With DFT-r2SCAN, we obtain for the Ti-Au-Zn-Ga compound TiAuZnGa [Pmmm, #47] a formation energy of -0.4 eV/atom.
With DFT-PBEsol, we obtain for Ca2Ag [I4/mcm] a formation energy of -0.2 eV/atom.
Calculations on AgSeO3 [No. 11] with DFT-PBEsol yield a formation energy of -0.4 eV/atom.
Calculations on BaRuFeS6 [P-6m2] with DFT-HSE06 yield a formation energy of -0.5 eV/atom.
Calculations on MgZrAu2Si2 [P-6m2] with MACE-MPA-0 (machine-learned potential) yield a formation energy of -0.5 eV/atom.
Calculations on InGa$_4$PBi$_4$ [R3m, #160] with optPBE-vdW yield a formation energy of 0.0 eV/atom.
Calculations on KRbNaInF$_6$ [F$\bar{4}$3m, #216] with PET-MAD-S 1.6 (machine-learned potential) yield a formation energy of -3.0 eV/atom.
Calculations on hafnium silicide (Hf$_3$Si$_5$) [P$\bar{6}$2m, #189] with LAK yield a formation energy of -0.3 eV/atom.